At the r2SCAN level, MgZrSb in I4/mmm shows a L* value of 68, a CIELAB a* of -6, a color parameter b* of -2 and a C*ab of 6.